First-principles data

Mo3Al (No. 223), vacancy-mediated Sc diffusion, on the Mo sublattice, in a pair with one Mo vacancy; r2SCAN meta-GGA; Bader charge of Sc in the lowest-energy configuration: 1.44 e; Sc magnetic moment in the lowest-energy configuration: 0 μB; relaxation volume in the lowest-energy state: 1.1 Å^3; shortest Sc–Al interatomic distance in the most stable configuration: 2.74 angstrom; shortest Sc–Mo interatomic distance in the most stable configuration: 2.77 angstrom
an extra Sc atom in amorphous La2O3, charge +3, mean over cells; r2SCAN meta-GGA (remark: a learned potential made the glass; a saddle is unconfirmed); atoms-in-molecules charge of Sc at the migration TS: 1.98 e; M_tot at the migration TS: 0.0 μB; d_min(Sc–X), X = any atom, migration saddle point: 1.95 angstrom; transition-state strain energy of the glass matrix for migration: 9.24 eV